* spinel germanium nitride: PBEsol highest zone-centre vibration of the computed cell 825.4 cm⁻¹
* TiHfSr₂O₆ (I4/m, #87): PBEsol highest zone-centre vibration of the computed cell 822.5 cm⁻¹
* NbS2, sheet: PET-OMat-S (machine-learned potential) highest zone-centre vibration of the computed cell 372.7 cm⁻¹
* VNbTa₂Se₁₆ (I422, #97): SevenNet-l3i5 (machine-learned potential) highest zone-centre vibration of the computed cell 217.8 cm⁻¹, energy of mixing from TaNbSe8 and TaVSe8 in the P422 structure 4.906 meV/atom
* ordered AlAs₀.₇₅P₀.₂₅ (Pm, #6): LDA highest zone-centre vibration of the computed cell 413.5 cm⁻¹, energy of mixing from AlP and AlAs in the R-3m structure 10.56 meV/atom
* ordered Sn₀.₂Si₀.₈ (C2, #5): PET-OMAD-S (machine-learned potential) highest zone-centre vibration of the computed cell 481.9 cm⁻¹
* cubic calcium ruthenium trioxide: MACE-MPA-0 (machine-learned potential) highest zone-centre vibration of the computed cell 743.2 cm⁻¹
* Ag₃CuCl₄ (P4̄3m, #215): GFN1-xTB (tight binding) highest zone-centre vibration of the computed cell 246.0 cm⁻¹, energy of mixing from CuCl and AgCl in the F-43m structure -8.449 meV/atom
* ordered Ta₀.₅Nb₀.₅P (Pc, #7): PBEsol highest zone-centre vibration of the computed cell 413.9 cm⁻¹, energy of mixing from NbP and TaP in the I41md structure -1.394 meV/atom
* Mg3BeO4 (Cm): PBE highest zone-centre vibration of the computed cell 690.8 cm⁻¹
* Co₂PdS₄ (Fd3̄m, #227): PET-OMat-S (machine-learned potential) highest zone-centre vibration of the computed cell 395.1 cm⁻¹
* Bi₄CdCaO₁₂ (Pm, #6): MACE-MPA-0 (machine-learned potential) highest zone-centre vibration of the computed cell 669.0 cm⁻¹
* ZnCaBaN₂ (Cmcm, #63): r2SCAN highest zone-centre vibration of the computed cell 693.8 cm⁻¹
* LiTi (Pm3̄m, #221): SevenNet-0 (machine-learned potential) highest zone-centre vibration of the computed cell 428.0 cm⁻¹
* Ge3Hf2SiN8 (C2): PET-MAD-S 1.6+D3(BJ) (machine-learned potential) highest zone-centre vibration of the computed cell 874.5 cm⁻¹
* ZnLi₂SiGeO₆ (P2, #3): rigid-ion Morse (force field) highest zone-centre vibration of the computed cell 1036 cm⁻¹, energy of mixing from Li2ZnGe2O6 and Li2ZnSi2O6 in the P2 structure 4.778 meV/atom